Task: estimate the hybrid DFT (HSE06) result for wollastonite-type calcium metagermanate (01-1) (outermost layer O, subsurface O and O, from the bulk band edges).
Answer: ionization potential 8.3 eV

Q: What does r2SCAN with HSE06 band edges give for the Ga vacancy (V_Ga) in orthorhombic lanthanum gallate in Pnma (remark: further charges may be stable)?
A: The emission width at 300 K (electron capture at charge -2) is 0.63 eV.